Computed values

Calculations on the reaction HCOOH* → HCO* + OH* on Ru(10-15) precovered with 2.2 tmm per nm² (1.35 nm² cell, tmm: trimethylenemethane) with harmonic transition-state theory on r²SCAN+rVV10//rev-vdW-DF2 (remark: the same calculation in rev-vdW-DF2 missed its lab check on clean surfaces' barriers; the layer rearranges into a lower form than its reference; an adsorbed state may be short-lived; the layer has a lower arrangement that the search missed; counts from the reactant's rearranged layer; the search may have missed a lower arrangement of the layer) yield a log10 of the rate constant of the forward reaction in s⁻¹ at 200 °C of 7.1, a log10 of the rate constant of the forward reaction in s⁻¹ at 300 °C of 8.2 and a log10 of the rate constant of the forward reaction in s⁻¹ at 400 °C of 9.0.

Calculations on the surface reaction Al(C<sub>2</sub>H<sub>5</sub>)<sub>3</sub>F* → Al(C<sub>2</sub>H<sub>5</sub>)<sub>3</sub>* + F* on aluminum-terminated D023-ZrAl<sub>3</sub>(110) with harmonic transition-state theory on optB88-vdW//rev-vdW-DF2 (remark: the same calculation in rev-vdW-DF2 missed its lab check on barriers; further bonds break past the saddle) yield a log10 of the rate constant of the forward reaction in s⁻¹ at 200 °C of 4.2, a log10 of the rate constant of the forward reaction in s⁻¹ at 300 °C of 5.8, a log10 of the rate constant of the forward reaction in s⁻¹ at 400 °C of 7.0 and a base-10 logarithm of the per-site reverse rate constant in s⁻¹ at 300 °C and unit coverages of 8.1.

Calculations on the reaction AlCl3* → AlCl2* + Cl* on Al-terminated RuAl(100) precovered with 13.0 F per nm² (1.07 nm² cell) with harmonic transition-state theory on optB88-vdW//rev-vdW-DF2 (remark: the same calculation in rev-vdW-DF2 missed its lab check on clean surfaces' barriers; the surface itself rearranges; the layer rearranges into a higher form than its reference, and a lower one may exist; the barrier may be too high, as the path starts above the reactants' lowest state; the saddle has no imaginary mode on a rigid slab; may be too fast, as any rise to the separated fragments isn't counted) yield a log10 of the rate constant of the forward reaction in s⁻¹ at 200 °C of 7.8, a log10 of the rate constant of the forward reaction in s⁻¹ at 300 °C of 8.5 and a log10 of the rate constant of the forward reaction in s⁻¹ at 400 °C of 9.0.

Calculations on the reaction CH3NCH* → CH2NCH* + H* on Pt(111) with harmonic transition-state theory on r²SCAN+rVV10//rev-vdW-DF2 (remark: the same calculation in rev-vdW-DF2 missed its lab check on barriers) yield a log10 of the rate constant of the forward reaction in s⁻¹ at 200 °C of 5.2, a log10 of the rate constant of the forward reaction in s⁻¹ at 300 °C of 6.4, a log10 of the rate constant of the forward reaction in s⁻¹ at 400 °C of 7.3 and a base-10 logarithm of the per-site reverse rate constant in s⁻¹ at 300 °C and unit coverages of 6.9.

With harmonic transition-state theory on optB88-vdW//rev-vdW-DF2, we obtain for MoBr<sub>4</sub>* → MoBr<sub>3</sub>* + Br* on Mo(110) precovered with 7.1 CH<sub>3</sub>/nm² (lateral cell area: 1.12 nm²) (remark: the same calculation in rev-vdW-DF2 missed its lab check on clean surfaces' barriers; may be too fast, as any rise to the separated fragments isn't counted) a log10 of the rate constant of the forward reaction in s⁻¹ at 200 °C of 9.1, a log10 of the rate constant of the forward reaction in s⁻¹ at 300 °C of 9.8, a log10 of the rate constant of the forward reaction in s⁻¹ at 400 °C of 10.3 and a log10 of the reactive sticking coefficient at 300 °C, neglecting site blocking by the layer of 0.0.

With harmonic transition-state theory on rev-vdW-DF2, we obtain for the reaction HCl* → Cl* + H* on Ni-terminated δ-Ni2Si(100) (axes b < a < c) precovered with 5.7 Cl per nm² (lateral cell area: 1.05 nm²) (remark: this method missed its lab check on clean surfaces' barriers; an adsorbed state may be short-lived) a log10 of the rate constant of the forward reaction in s⁻¹ at 200 °C of 10.4, a log10 of the rate constant of the forward reaction in s⁻¹ at 300 °C of 11.0 and a log10 of the rate constant of the forward reaction in s⁻¹ at 400 °C of 11.4.

Calculations on the elementary step CH<sub>4</sub>* → CH<sub>3</sub>* + H* on CH<sub>3</sub>-precovered Ir(211) (8.2 CH<sub>3</sub>/nm²) (lateral cell area: 1.09 nm²) with harmonic transition-state theory on RPBE//rev-vdW-DF2 (remark: the barrier may be too high, as the path starts above the reactants' lowest state) yield a log10 of the rate constant of the forward reaction in s⁻¹ at 200 °C of -11.9, a log10 of the rate constant of the forward reaction in s⁻¹ at 300 °C of -8.2, a log10 of the rate constant of the forward reaction in s⁻¹ at 400 °C of -5.6, a base-10 logarithm of the per-site reverse rate constant in s⁻¹ at 300 °C and unit coverages of 9.0 and a log10 of the reactive sticking coefficient at 300 °C, neglecting site blocking by the layer of -21.4.

With harmonic transition-state theory on RPBE//rev-vdW-DF2, we obtain for the reaction Cu(P(CH3)3)(Cp)* → Cu(cyclo[CCHCHCHCH])(P(CH3)3)* + H* on Al-terminated θ-CuAl2(001) precovered with 6.6 CH3 per nm² (lateral cell area: 1.83 nm²) (remark: the surface itself rearranges; the layer rearranges into a higher form than its reference, and a lower one may exist; may be too fast, as any rise to the separated fragments isn't counted; the reactant is unbound in this method, so this means little) a log10 of the rate constant of the forward reaction in s⁻¹ at 200 °C of -15.2, a log10 of the rate constant of the forward reaction in s⁻¹ at 300 °C of -10.5 and a log10 of the rate constant of the forward reaction in s⁻¹ at 400 °C of -7.2.